Simulation summary

We ran r2SCAN with HSE06 band edges on B replacing Mg in MgO (in the growth that favours it most, with chemical potentials relative to the elements of -0.12 eV for B and -1.41 eV for Mg) (remark: not checked against measurements) and found that its energy of formation for net charge +1 with the electron chemical potential at the VBM is -0.95 eV, its energy of formation for net charge 0 with the electron chemical potential at the VBM is 4.57 eV, its energy of formation for net charge -1 with the electron chemical potential at the VBM is 10.85 eV and its formation energy ΔE_f with the Fermi level at the center of the bandgap is 2.32 eV.
We ran r2SCAN+rVV10 with HSE06 band edges on Ti at an interstitial site in 3R-MoS2 (in the growth that favours it most, with chemical potentials relative to the elements of -1.96 eV for Ti) (remark: a lower state may be missing; not checked against measurements) and found that its energy of formation for net charge +2 with the electron chemical potential at the VBM is 0.52 eV, its energy of formation for net charge +1 with the electron chemical potential at the VBM is 1.60 eV, its energy of formation for net charge 0 with the electron chemical potential at the VBM is 2.83 eV and its formation energy ΔE_f with the Fermi level at the center of the bandgap is 1.95 eV.
We ran r2SCAN+rVV10 with HSE06 band edges on W at an interstitial site in γ-InSe (in the growth that favours it most, with chemical potentials relative to the elements of 0 eV for W) (remark: a lower state may be missing; not checked against measurements) and found that its energy of formation for net charge +2 with the electron chemical potential at the VBM is 3.66 eV, its energy of formation for net charge +1 with the electron chemical potential at the VBM is 4.33 eV, its energy of formation for net charge 0 with the electron chemical potential at the VBM is 4.69 eV, its energy of formation for net charge -1 with the electron chemical potential at the VBM is 5.87 eV, its energy of formation for net charge -2 with the electron chemical potential at the VBM is 7.28 eV and its energy of formation for net charge -3 with the electron chemical potential at the VBM is 8.86 eV.
We ran r2SCAN with HSE06 band edges on In at a substitutional site in Ge (in the growth that favours it most, with chemical potentials relative to the elements of 0 eV for In and 0 eV for Ge) (remark: an unsure finite-size correction; not checked against measurements) and found that its energy of formation for net charge 0 with the electron chemical potential at the VBM is 0.80 eV, its energy of formation for net charge -1 with the electron chemical potential at the VBM is 0.85 eV and its formation energy ΔE_f with the Fermi level at the center of the bandgap is 0.48 eV.
We ran r2SCAN with HSE06 band edges on P replacing Al in AlN (in the growth that favours it most, with chemical potentials relative to the elements of 0 eV for P and -2.23 eV for Al) (remark: an unsure finite-size correction; not checked against measurements) and found that its energy of formation for net charge -3 with the electron chemical potential at the VBM is 18.95 eV and its energy of formation for net charge -4 with the electron chemical potential at the VBM is 24.54 eV.
We ran r2SCAN with HSE06 band edges + a polaron self-interaction correction on Zn at an interstitial site in ceria (CeO2) (in the growth that favours it most, with chemical potentials relative to the elements of 0 eV for Zn) (remark: a lower state may be missing; not checked against measurements) and found that its energy of formation for net charge +1 with the electron chemical potential at the VBM is 0.12 eV.
When Mg replacing B in Al7BN8 in Cm, no. 8 (an ordered alloy, in the growth that favours it most, with chemical potentials relative to the elements of -0.85 eV for Mg and -1.72 eV for B) is calculated with r2SCAN with HSE06 band edges (remark: the host itself is unstable; the chemical potentials are unsure; not converged with the cell's size; not checked against measurements), the energy of formation for net charge -1 with the electron chemical potential at the VBM is 0.23 eV and the formation energy ΔE_f with the Fermi level at the center of the bandgap is -2.31 eV.
We ran r2SCAN with HSE06 band edges on Zn on Si's site in β-Si3N4 in P63/m (in the growth that favours it most, with chemical potentials relative to the elements of -0.19 eV for Zn and -1.6 eV for Si) (remark: the defect may not keep this charge in a larger cell; not checked against measurements) and found that its energy of formation for net charge +1 with the electron chemical potential at the VBM is 5.20 eV.
When F on Se's site in monoclinic As2Se3 in P21/c (on the 4e site with 2 As neighbours at a mean 2.41 Å, in the growth that favours it most, with chemical potentials relative to the elements of -3.07 eV for F and -0.23 eV for Se) is calculated with r2SCAN+rVV10 with HSE06 band edges (remark: not checked against measurements), the energy of formation for net charge +1 with the electron chemical potential at the VBM is 0.23 eV, the energy of formation for net charge 0 with the electron chemical potential at the VBM is 1.12 eV, the energy of formation for net charge -1 with the electron chemical potential at the VBM is 2.25 eV and the formation energy ΔE_f with the Fermi level at the center of the bandgap is 1.12 eV.
When Sn replacing Sb in rhombohedral Sb2Te3 in R-3m, no. 166 (in the growth that favours it most, with chemical potentials relative to the elements of -0.58 eV for Sn and -0.33 eV for Sb) is calculated with r2SCAN+rVV10 with HSE06 band edges (remark: an unsure finite-size correction; not checked against measurements), the energy of formation for net charge -1 with the electron chemical potential at the VBM is 0.03 eV and the formation energy ΔE_f with the Fermi level at the center of the bandgap is -0.19 eV.
We ran r2SCAN with HSE06 band edges on W at an interstitial site in AsGa (in the growth that favours it most, with chemical potentials relative to the elements of 0 eV for W) (remark: a lower state may be missing; not checked against measurements) and found that its energy of formation for net charge +2 with the electron chemical potential at the VBM is 3.94 eV, its energy of formation for net charge +1 with the electron chemical potential at the VBM is 4.34 eV, its energy of formation for net charge 0 with the electron chemical potential at the VBM is 5.17 eV and its formation energy ΔE_f with the Fermi level at the center of the bandgap is 5.01 eV.
When Na replacing Si in ordered Ge0.25Si0.75 in P-4m2, no. 115 (an ordered alloy, on the 2g site with 2 Si + 2 Ge neighbours at a mean 2.38 Å, in the growth that favours it most, with chemical potentials relative to the elements of -0.42 eV for Na and 0 eV for Si) is calculated with r2SCAN with HSE06 band edges (remark: not converged with the cell's size; the defect may not keep this charge in a larger cell; not checked against measurements), the energy of formation for net charge +2 with the electron chemical potential at the VBM is 4.15 eV.
We ran r2SCAN with HSE06 band edges on Se replacing N in N2OSi2 in Cmc2_1, no. 36 (in the growth that favours it most, with chemical potentials relative to the elements of -0.77 eV for Se and -2.3 eV for N) (remark: not converged with the cell's size; not checked against measurements) and found that its energy of formation for net charge +1 with the electron chemical potential at the VBM is 0.15 eV, its energy of formation for net charge 0 with the electron chemical potential at the VBM is 5.19 eV, its energy of formation for net charge -1 with the electron chemical potential at the VBM is 8.84 eV, its energy of formation for net charge -2 with the electron chemical potential at the VBM is 14.70 eV and its formation energy ΔE_f with the Fermi level at the center of the bandgap is 3.46 eV.
We ran r2SCAN+rVV10 with HSE06 band edges on C replacing W in tungstenite (S2W) in P6_3/mmc, no. 194 (in the growth that favours it most, with chemical potentials relative to the elements of 0 eV for C and -2.74 eV for W) (remark: not checked against measurements) and found that its energy of formation for net charge +1 with the electron chemical potential at the VBM is 5.33 eV, its energy of formation for net charge 0 with the electron chemical potential at the VBM is 5.18 eV, its energy of formation for net charge -1 with the electron chemical potential at the VBM is 5.86 eV, its energy of formation for net charge -2 with the electron chemical potential at the VBM is 7.19 eV and its formation energy ΔE_f with the Fermi level at the center of the bandgap is 5.07 eV.
When In replacing Li in ferroelectric LiO3Ta (in the growth that favours it most, with chemical potentials relative to the elements of 0 eV for In and -2.22 eV for Li) is calculated with r2SCAN with HSE06 band edges (remark: not checked against measurements), the energy of formation for net charge +2 with the electron chemical potential at the VBM is -6.68 eV, the energy of formation for net charge 0 with the electron chemical potential at the VBM is 3.38 eV and the formation energy ΔE_f with the Fermi level at the center of the bandgap is -1.25 eV.
We ran r2SCAN with HSE06 band edges + a polaron self-interaction correction on Sb replacing Ta in B-O5Ta2 (in the growth that favours it most, with chemical potentials relative to the elements of -2.33 eV for Sb and -8.07 eV for Ta) (remark: not checked against measurements) and found that its energy of formation for net charge +1 with the electron chemical potential at the VBM is -0.84 eV.
When Zn replacing Ti in cubic O3SrTi (in the growth that favours it most, with chemical potentials relative to the elements of -2.18 eV for Zn and -8.87 eV for Ti) is calculated with r2SCAN with HSE06 band edges (remark: not checked against measurements), the energy of formation for net charge 0 with the electron chemical potential at the VBM is 3.22 eV, the energy of formation for net charge -2 with the electron chemical potential at the VBM is 3.73 eV and the formation energy ΔE_f with the Fermi level at the center of the bandgap is 0.40 eV.
When Mg on Y's site in cubic Y2O3 in Ia-3 (on the 24d site with 6 O neighbours at a mean 2.28 Å, in the growth that favours it most, with chemical potentials relative to the elements of -4.85 eV for Mg and -8.04 eV for Y) is calculated with r2SCAN with HSE06 band edges + a polaron self-interaction correction (remark: not checked against measurements), the energy of formation for net charge 0 with the electron chemical potential at the VBM is 2.33 eV.
When Cl replacing O in ordered inverse spinel O4SnZn2 in P4_122, no. 91 (on the 8d site with 3 Zn + 1 Sn neighbours at a mean 2.04 Å, in the growth that favours it most, with chemical potentials relative to the elements of -1.83 eV for Cl and -2.81 eV for O) is calculated with r2SCAN with HSE06 band edges (remark: not converged with the cell's size; not checked against measurements), the energy of formation for net charge +1 with the electron chemical potential at the VBM is -1.65 eV and the formation energy ΔE_f with the Fermi level at the center of the bandgap is -0.01 eV.
We ran r2SCAN+rVV10 with HSE06 band edges on Ta at an interstitial site in AsIn (in the growth that favours it most, with chemical potentials relative to the elements of -0.6 eV for Ta) (remark: a lower state may be missing; not checked against measurements) and found that its energy of formation for net charge +3 with the electron chemical potential at the VBM is 2.91 eV.
When Mo at an interstitial site in A-type La2O3 (with the pure elements as reservoirs) is calculated with HSE06 hybrid DFT (remark: a lower state may be missing; an unsure finite-size correction; a hybrid suits this metal reservoir poorly; not checked against measurements), the energy of formation for net charge +6 with the electron chemical potential at the VBM is -10.63 eV.
When F replacing O in O4SiZr in I4_1/amd, no. 141 (in the growth that favours it most, with chemical potentials relative to the elements of -4.46 eV for F and -4.53 eV for O) is calculated with r2SCAN with HSE06 band edges (remark: not checked against measurements), the energy of formation for net charge +1 with the electron chemical potential at the VBM is -3.31 eV, the energy of formation for net charge -1 with the electron chemical potential at the VBM is 7.49 eV and the formation energy ΔE_f with the Fermi level at the center of the bandgap is -0.09 eV.
We ran r2SCAN with HSE06 band edges on Ca on Si's site in 4H-SiC in P63mc (on the 2a site with 4 C neighbours at a mean 1.88 Å, in the growth that favours it most, with chemical potentials relative to the elements of -0.63 eV for Ca and -0.56 eV for Si) (remark: not converged with the cell's size; not checked against measurements) and found that its energy of formation for net charge +1 with the electron chemical potential at the VBM is 5.07 eV, its energy of formation for net charge 0 with the electron chemical potential at the VBM is 5.84 eV, its energy of formation for net charge -1 with the electron chemical potential at the VBM is 7.12 eV, its energy of formation for net charge -2 with the electron chemical potential at the VBM is 8.86 eV and its formation energy ΔE_f with the Fermi level at the center of the bandgap is 5.55 eV.
We ran r2SCAN with HSE06 band edges + a polaron self-interaction correction on Ge on Hf's site in HfZrO4 in P-1 (an ordered alloy, in the growth that favours it most, with chemical potentials relative to the elements of -3.38 eV for Ge and -9.21 eV for Hf) (remark: not checked against measurements) and found that its energy of formation for net charge +1 with the electron chemical potential at the VBM is 0.54 eV.